First-principles data

In-Ga-Zn oxide (amorphous, 5:1:3 metal atomic ratio), O atom (neighbours Ga at 1.86 Å (which has 4 O), Zn at 1.97 Å (4 O), In at 2.19 Å (5 O), In at 2.35 Å (6 O); 3.06 Å from the defect) at an O vacancy holding one H (charge 0; as H on metal; the missing O was bonded to 2 In, 1 Ga and 1 Zn; nearest metals In at 2.0 Å, In at 2.0 Å, In at 2.6 Å, In at 3.3 Å and Ga at 3.5 Å) | LAK on r²SCAN geometries (remark: a learned potential made the glass; the structure isn't a minimum in HSE06; it may ionize in a larger cell; this form is never the stable one in HSE06) | s-orbital spin population in the atom's PAW sphere: 0.005 electrons | p spin population ρ_p inside the atom's PAW sphere: 0.041 electrons
In-Ga-Zn oxide (amorphous, 3:1:2 metal atomic ratio), In atom (neighbours O at 2.08, 2.09, 2.12, 2.19 and 2.33 Å; nearest metal Ga at 3.15 Å; 2.22 Å from the defect) at an O vacancy (charge +1; the missing O was bonded to 4 In; nearest metals In at 1.9 Å, In at 2.2 Å, In at 2.3 Å, In at 2.4 Å and Ga at 3.4 Å) | HSE06 on r²SCAN geometries (remark: a learned potential made the glass; it may ionize in a larger cell) | s-orbital spin population in the atom's PAW sphere: 0.004 electrons | p spin population ρ_p inside the atom's PAW sphere: 0.001 electrons | d component of the site-projected spin magnetisation (PAW sphere): 0.002 electrons
amorphous InGaZnO4 with a low mass density of 5.24 g cm⁻³, O atom (neighbours Ga at 1.81 Å (which has 3 O), Ga at 1.86 Å (4 O), Zn at 2.13 Å (4 O); 3.41 Å from the defect) at an O vacancy (charge +1; the missing O was bonded to 2 Ga and 1 Zn; nearest metals Ga at 1.8 Å, Ga at 1.8 Å, Zn at 2.1 Å, Zn at 2.9 Å and Zn at 3.6 Å) | r2SCAN (remark: a learned potential made the glass; the structure isn't a minimum in HSE06; this form is never the stable one in HSE06) | s-orbital spin population in the atom's PAW sphere: 0.004 electrons | p spin population ρ_p inside the atom's PAW sphere: 0.056 electrons
Ga-Zn-O in the amorphous phase (Ga:Zn at. ratio 5:1), Ga atom (neighbours O at 1.84, 1.85, 1.88 and 1.94 Å; nearest metal Ga at 2.69 Å; 4.61 Å from the defect) at an O vacancy (charge +1; the missing O was bonded to 3 Ga; nearest metals Ga at 2.0 Å, Ga at 2.4 Å, Ga at 2.5 Å, Ga at 3.1 Å and Zn at 3.5 Å) | r2SCAN (remark: a learned potential made the glass; this form is never the stable one in HSE06) | s-orbital spin population in the atom's PAW sphere: 0.004 electrons | p spin population ρ_p inside the atom's PAW sphere: 0.002 electrons | d component of the site-projected spin magnetisation (PAW sphere): 0.001 electrons
amorphous In-Ga-Zn oxide (In:Ga:Zn = 2:1:2), In atom (neighbours O at 2.05, 2.07, 2.16 and 2.23 Å; nearest metal Zn at 2.98 Å; 2.13 Å from the defect) with the most spin in its sphere at an O vacancy (charge +1; the missing O was bonded to 1 In, 1 Ga and 1 Zn; nearest metals In at 2.1 Å, Zn at 2.2 Å, Ga at 2.5 Å, Zn at 3.4 Å and Zn at 3.5 Å) | LAK on r²SCAN geometries (remark: a learned potential made the glass; it may ionize in a larger cell; this form is never the stable one in HSE06) | s-orbital spin population in the atom's PAW sphere: 0.102 electrons | p spin population ρ_p inside the atom's PAW sphere: 0.084 electrons | d component of the site-projected spin magnetisation (PAW sphere): 0.002 electrons
In-Ga-Zn oxide (amorphous, 1:3:2 metal atomic ratio), Ga atom (neighbours O at 1.82, 1.89, 1.89 and 1.91 Å; nearest metal Zn at 2.76 Å; 2.76 Å from the defect) at interstitial H (charge 0; as H on metal; nearest metals Zn at 1.7 Å, Ga at 2.8 Å, Ga at 2.8 Å, Zn at 3.0 Å and Zn at 3.1 Å) | LAK on r²SCAN geometries (remark: a learned potential made the glass; the structure isn't a minimum in HSE06; this form is never the stable one in HSE06) | s-orbital spin population in the atom's PAW sphere: -0.001 electrons | p spin population ρ_p inside the atom's PAW sphere: -0.002 electrons | d component of the site-projected spin magnetisation (PAW sphere): -0.001 electrons
amorphous In-Ga-Zn oxide (In:Ga:Zn = 1:2:1), Ga atom (neighbours O at 1.80, 1.85 and 1.89 Å; nearest metal Ga at 2.83 Å; 1.79 Å from the defect) with the most spin in its sphere at an O vacancy (charge +1; the missing O was bonded to 3 Ga; nearest metals Ga at 1.8 Å, Ga at 1.8 Å, Ga at 2.4 Å, Ga at 3.3 Å and Zn at 3.4 Å) | LAK on r²SCAN geometries (remark: a learned potential made the glass; this form is never the stable one in HSE06) | s-orbital spin population in the atom's PAW sphere: 0.063 electrons | p spin population ρ_p inside the atom's PAW sphere: 0.085 electrons | d component of the site-projected spin magnetisation (PAW sphere): 0.011 electrons
In-Ga-O in the amorphous phase (In:Ga at. ratio 1:2), In atom (neighbours O at 2.03, 2.06, 2.10 and 2.16 Å; nearest metal Ga at 3.19 Å; 4.99 Å from the defect) at an O vacancy (charge +1; the missing O was bonded to 1 In and 2 Ga; nearest metals In at 1.9 Å, Ga at 1.9 Å, Ga at 2.3 Å, Ga at 3.1 Å and Ga at 3.7 Å) | r2SCAN (remark: a learned potential made the glass; this form is never the stable one in HSE06) | s-orbital spin population in the atom's PAW sphere: 0.004 electrons | p spin population ρ_p inside the atom's PAW sphere: 0.003 electrons | d component of the site-projected spin magnetisation (PAW sphere): 0.001 electrons
Ga-Zn-O in the amorphous phase (Ga:Zn at. ratio 1:2), Zn atom (neighbours O at 1.91, 1.96, 1.99 and 2.03 Å; nearest metal Zn at 2.94 Å; 4.34 Å from the defect) at an O vacancy (charge +1; the missing O was bonded to 1 Ga and 3 Zn; nearest metals Ga at 2.0 Å, Zn at 2.2 Å, Zn at 2.3 Å, Zn at 2.7 Å and Zn at 3.3 Å) | HSE06 on r²SCAN geometries (remark: a learned potential made the glass; this form is never the stable one in HSE06) | s-orbital spin population in the atom's PAW sphere: 0.002 electrons | p spin population ρ_p inside the atom's PAW sphere: 0.002 electrons | d component of the site-projected spin magnetisation (PAW sphere): 0.002 electrons
In-Ga-Zn oxide (amorphous, 1:1:2 metal atomic ratio), Zn atom (neighbours O at 1.88, 1.90 and 1.99 Å; nearest metal Zn at 2.75 Å; 2.03 Å from the defect) at an O vacancy (charge +1; the missing O was bonded to 2 In and 2 Zn; nearest metals In at 2.0 Å, Zn at 2.0 Å, In at 2.5 Å, Zn at 2.6 Å and Zn at 3.5 Å) | LAK on r²SCAN geometries (remark: a learned potential made the glass; this form is never the stable one in HSE06) | s-orbital spin population in the atom's PAW sphere: -0.005 electrons | p spin population ρ_p inside the atom's PAW sphere: 0.010 electrons | d component of the site-projected spin magnetisation (PAW sphere): 0.023 electrons
Ga-Zn-O in the amorphous phase (Ga:Zn at. ratio 1:1), Ga atom (neighbours O at 1.81, 1.84, 1.85 and 1.86 Å; nearest metal Ga at 3.05 Å; 4.64 Å from the defect) at an O vacancy (charge +1; the missing O was bonded to 2 Ga and 1 Zn; nearest metals Zn at 1.5 Å, Ga at 1.8 Å, Ga at 3.0 Å, Ga at 3.1 Å and Ga at 3.3 Å) | LAK on r²SCAN geometries (remark: a learned potential made the glass; this form is never the stable one in HSE06) | s-orbital spin population in the atom's PAW sphere: 0.001 electrons | p spin population ρ_p inside the atom's PAW sphere: 0.001 electrons | d component of the site-projected spin magnetisation (PAW sphere): 0.000 electrons
Ga-Zn-O in the amorphous phase (Ga:Zn at. ratio 1:5), O atom (neighbours Ga at 1.88 Å (which has 3 O), Zn at 2.03 Å (4 O), Zn at 2.04 Å (4 O), Zn at 2.10 Å (4 O); 3.47 Å from the defect) at an O vacancy holding one H (charge 0; as H on metal; the missing O was bonded to 1 Ga and 3 Zn; nearest metals Ga at 1.7 Å, Zn at 2.0 Å, Zn at 2.0 Å, Zn at 2.2 Å and Zn at 3.1 Å) | LAK on r²SCAN geometries (remark: a learned potential made the glass; this form is never the stable one in HSE06) | s-orbital spin population in the atom's PAW sphere: 0.005 electrons | p spin population ρ_p inside the atom's PAW sphere: 0.060 electrons
In-Ga-O in the amorphous phase (In:Ga at. ratio 1:5), Ga atom (neighbours O at 1.80, 1.84 and 1.91 Å; nearest metal Ga at 2.77 Å; 1.78 Å from the defect) with the most spin in its sphere at an O vacancy (charge +1; the missing O was bonded to 3 Ga; nearest metals Ga at 1.7 Å, Ga at 1.8 Å, Ga at 2.3 Å, Ga at 2.7 Å and Ga at 3.4 Å) | LAK on r²SCAN geometries (remark: a learned potential made the glass; the structure isn't a minimum in HSE06; this form is never the stable one in HSE06) | s-orbital spin population in the atom's PAW sphere: 0.072 electrons | p spin population ρ_p inside the atom's PAW sphere: 0.080 electrons | d component of the site-projected spin magnetisation (PAW sphere): 0.006 electrons
amorphous Ga-Zn oxide (Ga:Zn = 2:1), O atom (neighbours Ga at 1.83 Å (which has 3 O), Ga at 1.86 Å (4 O), Zn at 2.07 Å (4 O); 2.69 Å from the defect) at an O vacancy (charge +1; the missing O was bonded to 3 Ga; nearest metals Ga at 1.6 Å, Ga at 1.9 Å, Ga at 2.2 Å, Zn at 3.4 Å and Ga at 3.5 Å) | LAK on r²SCAN geometries (remark: a learned potential made the glass; this form is never the stable one in HSE06) | s-orbital spin population in the atom's PAW sphere: 0.005 electrons | p spin population ρ_p inside the atom's PAW sphere: 0.078 electrons
a-Ga2O3, Ga atom (neighbours O at 1.88, 1.88, 1.91, 2.02 and 2.12 Å; nearest metal Ga at 2.98 Å; 2.51 Å from the defect) at interstitial H (charge 0; as H on metal; nearest metals Ga at 1.8 Å, Ga at 2.5 Å, Ga at 2.5 Å, Ga at 2.8 Å and Ga at 3.0 Å) | r2SCAN (remark: a learned potential made the glass; this form is never the stable one in HSE06) | s-orbital spin population in the atom's PAW sphere: -0.002 electrons | p spin population ρ_p inside the atom's PAW sphere: -0.003 electrons | d component of the site-projected spin magnetisation (PAW sphere): 0.000 electrons
In-Ga-Zn oxide (amorphous, 2:3:1 metal atomic ratio), O atom (neighbours Ga at 1.84 Å (which has 3 O), Ga at 1.88 Å (4 O), In at 2.48 Å (6 O); 3.01 Å from the defect) at an O vacancy (charge +1; the missing O was bonded to 1 In and 2 Ga; nearest metals Ga at 1.8 Å, In at 2.3 Å, Ga at 2.6 Å, Ga at 3.4 Å and Ga at 3.8 Å) | r2SCAN (remark: a learned potential made the glass; this form is never the stable one in HSE06) | s-orbital spin population in the atom's PAW sphere: 0.005 electrons | p spin population ρ_p inside the atom's PAW sphere: 0.063 electrons
amorphous In-Ga-Zn oxide (In:Ga:Zn = 2:1:3), Zn atom (neighbours O at 1.96, 1.99, 2.01 and 2.04 Å; nearest metal Zn at 2.80 Å; 2.01 Å from the defect) at an O vacancy (charge +1; the missing O was bonded to 2 In and 2 Zn; nearest metals Zn at 2.0 Å, In at 2.0 Å, In at 2.4 Å, Zn at 2.8 Å and In at 3.4 Å) | HSE06 on r²SCAN geometries (remark: a learned potential made the glass; it may ionize in a larger cell; this form is never the stable one in HSE06) | s-orbital spin population in the atom's PAW sphere: 0.004 electrons | p spin population ρ_p inside the atom's PAW sphere: 0.003 electrons | d component of the site-projected spin magnetisation (PAW sphere): 0.005 electrons
In-Ga-Zn oxide (amorphous, 1:4:1 metal atomic ratio), In atom (neighbours O at 2.07, 2.08, 2.09, 2.10 and 2.29 Å; nearest metal Ga at 3.05 Å; 6.28 Å from the defect) at an O vacancy holding one H (charge 0; as H on metal; the missing O was bonded to 1 In, 1 Ga and 2 Zn; nearest metals Zn at 1.7 Å, Zn at 1.9 Å, Ga at 2.2 Å, In at 2.4 Å and Ga at 3.5 Å) | HSE06 on r²SCAN geometries (remark: a learned potential made the glass; this form is never the stable one in HSE06) | s-orbital spin population in the atom's PAW sphere: 0.003 electrons | p spin population ρ_p inside the atom's PAW sphere: 0.002 electrons | d component of the site-projected spin magnetisation (PAW sphere): 0.001 electrons
In-Zn-O in the amorphous phase (In:Zn at. ratio 1:2), O atom (neighbours Zn at 2.00 Å (which has 4 O), Zn at 2.00 Å (4 O), Zn at 2.05 Å (4 O), In at 2.13 Å (3 O); 4.17 Å from the defect) at an O vacancy holding one H (charge 0; as H on metal; the missing O was bonded to 3 Zn; nearest metals Zn at 1.6 Å, Zn at 1.7 Å, Zn at 2.8 Å, Zn at 3.1 Å and In at 3.2 Å) | HSE06 on r²SCAN geometries (remark: a learned potential made the glass; this form is never the stable one in HSE06) | s-orbital spin population in the atom's PAW sphere: 0.005 electrons | p spin population ρ_p inside the atom's PAW sphere: 0.067 electrons
In-Ga-Zn oxide (amorphous, 5:1:6 metal atomic ratio), Zn atom (neighbours O at 1.87, 1.91, 1.94 and 2.07 Å; H at 1.76 Å; nearest metal Zn at 2.79 Å; 1.76 Å from the defect) at interstitial H (charge 0; as H on metal; nearest metals Zn at 1.6 Å, Zn at 1.8 Å, Zn at 2.4 Å, Zn at 3.2 Å and Zn at 3.3 Å) | LAK on r²SCAN geometries (remark: a learned potential made the glass; the structure isn't a minimum in HSE06; this form is never the stable one in HSE06) | s-orbital spin population in the atom's PAW sphere: -0.013 electrons | p spin population ρ_p inside the atom's PAW sphere: -0.016 electrons | d component of the site-projected spin magnetisation (PAW sphere): 0.149 electrons
amorphous In-Ga-Zn oxide (In:Ga:Zn = 3:1:1), O atom (neighbours Zn at 2.08 Å (which has 4 O), In at 2.12 Å (5 O), In at 2.16 Å (4 O), In at 2.19 Å (6 O); 2.91 Å from the defect) at an O vacancy (charge +1; the missing O was bonded to 3 In and 1 Ga; nearest metals Ga at 1.7 Å, In at 2.2 Å, In at 2.5 Å, In at 2.9 Å and In at 3.4 Å) | HSE06 on r²SCAN geometries (remark: a learned potential made the glass; this form is never the stable one in HSE06) | s-orbital spin population in the atom's PAW sphere: 0.005 electrons | p spin population ρ_p inside the atom's PAW sphere: 0.054 electrons
In-Ga-O in the amorphous phase (In:Ga at. ratio 2:1), O atom (neighbours Ga at 1.87 Å (which has 4 O), In at 2.10 Å (3 O), In at 2.22 Å (6 O), In at 2.56 Å (6 O); 4.02 Å from the defect) at an O vacancy holding one H (charge 0; as H on metal; the missing O was bonded to 2 In and 2 Ga; nearest metals Ga at 1.9 Å, Ga at 2.1 Å, In at 2.2 Å, In at 2.6 Å and Ga at 3.4 Å) | HSE06 on r²SCAN geometries (remark: a learned potential made the glass; it may ionize in a larger cell; this form is never the stable one in HSE06) | s-orbital spin population in the atom's PAW sphere: 0.005 electrons | p spin population ρ_p inside the atom's PAW sphere: 0.045 electrons
In-Ga-Zn oxide (amorphous, 4:2:3 metal atomic ratio), In atom (neighbours O at 2.04, 2.05, 2.07 and 2.08 Å; nearest metal Ga at 3.27 Å; 4.55 Å from the defect) at an O vacancy (charge +1; the missing O was bonded to 1 In, 1 Ga and 2 Zn; nearest metals Ga at 1.7 Å, Zn at 2.1 Å, Zn at 2.2 Å, In at 2.4 Å and Zn at 3.5 Å) | LAK on r²SCAN geometries (remark: a learned potential made the glass; this form is never the stable one in HSE06) | s-orbital spin population in the atom's PAW sphere: 0.003 electrons | p spin population ρ_p inside the atom's PAW sphere: 0.003 electrons | d component of the site-projected spin magnetisation (PAW sphere): 0.000 electrons
In-Zn-O in the amorphous phase (In:Zn at. ratio 1:5), Zn atom (neighbours O at 1.91, 1.96, 2.02 and 2.18 Å; H at 1.74 Å; nearest metal Zn at 2.65 Å; 1.74 Å from the defect) at interstitial H (charge 0; as H on metal; nearest metals Zn at 1.7 Å, Zn at 2.2 Å, Zn at 2.6 Å, In at 2.6 Å and Zn at 2.6 Å) | HSE06 on r²SCAN geometries (remark: a learned potential made the glass; this form is never the stable one in HSE06) | s-orbital spin population in the atom's PAW sphere: 0.002 electrons | p spin population ρ_p inside the atom's PAW sphere: 0.008 electrons | d component of the site-projected spin magnetisation (PAW sphere): 0.051 electrons
In-Zn-O in the amorphous phase (In:Zn at. ratio 1:1), O atom (neighbours Zn at 1.93 Å (which has 4 O), Zn at 1.94 Å (4 O), Zn at 1.97 Å (4 O), Zn at 1.98 Å (5 O); 2.41 Å from the defect) at interstitial H (charge 0; as H on metal; nearest metals Zn at 1.8 Å, Zn at 1.8 Å, In at 3.6 Å, In at 3.6 Å and Zn at 3.6 Å) | HSE06 on r²SCAN geometries (remark: a learned potential made the glass; this form is never the stable one in HSE06) | s-orbital spin population in the atom's PAW sphere: 0.007 electrons | p spin population ρ_p inside the atom's PAW sphere: 0.138 electrons
In-Zn-O in the amorphous phase (In:Zn at. ratio 1:3), O atom (neighbours Zn at 1.97 Å (which has 4 O), Zn at 2.05 Å (4 O), In at 2.15 Å (4 O), In at 2.21 Å (6 O); 3.51 Å from the defect) at an O vacancy (charge +1; the missing O was bonded to 1 In and 3 Zn; nearest metals In at 1.9 Å, Zn at 2.0 Å, Zn at 2.1 Å, Zn at 2.3 Å and Zn at 3.4 Å) | LAK on r²SCAN geometries (remark: a learned potential made the glass; it may ionize in a larger cell; this form is never the stable one in HSE06) | s-orbital spin population in the atom's PAW sphere: 0.003 electrons | p spin population ρ_p inside the atom's PAW sphere: 0.035 electrons
In-Ga-Zn oxide (amorphous, 4:1:1 metal atomic ratio), O atom (neighbours Zn at 1.96 Å (which has 4 O), Zn at 2.10 Å (5 O), In at 2.12 Å (4 O), In at 2.22 Å (6 O); 3.19 Å from the defect) at an O vacancy (charge +1; the missing O was bonded to 3 In and 1 Zn; nearest metals In at 2.0 Å, In at 2.3 Å, Zn at 2.4 Å, In at 2.4 Å and Zn at 3.2 Å) | r2SCAN (remark: a learned potential made the glass; it may ionize in a larger cell; this form is never the stable one in HSE06) | s-orbital spin population in the atom's PAW sphere: 0.004 electrons | p spin population ρ_p inside the atom's PAW sphere: 0.039 electrons
amorphous In-Ga-Zn oxide (In:Ga:Zn = 1:3:6), H atom (neighbours In at 1.78 Å (which has 4 O), Zn at 1.89 Å (3 O); nearest O at 2.44 and 2.50 Å) at an O vacancy holding one H (charge 0; as H on metal; the missing O was bonded to 2 In, 1 Ga and 1 Zn; nearest metals In at 1.9 Å, Zn at 2.0 Å, Ga at 2.6 Å, In at 2.6 Å and Zn at 3.0 Å) | r2SCAN (remark: a learned potential made the glass; this form is never the stable one in HSE06) | s-orbital spin population in the atom's PAW sphere: 0.004 electrons
amorphous In2O3, In atom (neighbours O at 2.01, 2.07, 2.09, 2.13 and 2.61 Å; nearest metal In at 3.33 Å; 2.3 Å from the defect) at an O vacancy (charge +1; the missing O was bonded to 4 In; nearest metals In at 1.9 Å, In at 2.2 Å, In at 2.3 Å, In at 2.6 Å and In at 3.6 Å) | LAK on r²SCAN geometries (remark: a learned potential made the glass; it may ionize in a larger cell; this form is never the stable one in HSE06) | s-orbital spin population in the atom's PAW sphere: 0.003 electrons | p spin population ρ_p inside the atom's PAW sphere: 0.001 electrons | d component of the site-projected spin magnetisation (PAW sphere): 0.003 electrons